Formula & Symmetry & Theory & Volume [Å³/atom] \\
\hline
lanthanum zinc antimonide LaZn₂Sb & P4/mmm & HSE12s & 24.4 \\